Simulation summary

Sb-substituted ZnO (P63mc, Zn-site dopant fraction 2.08%, dopant density 8.8×10²⁰ cm⁻³), neutral dopants in a periodic supercell, lattice constants fixed at the undoped r2SCAN values, 3m site symmetry, without SOC by TASK on r2SCAN geometries (remark: not checked against measurements; another form is close in energy, and other methods may prefer it) => mean energy of the Sb p level in the conduction band (above the valence band edge) 3.94 eV, bottom of the Sb p level in the conduction band (above the valence band edge) 3.90 eV, top of the Sb p level in the conduction band (above the valence band edge) 4.00 eV, filling of the Sb p level in the conduction band 0.0 %, share on Sb of the Sb p level in the conduction band 37 %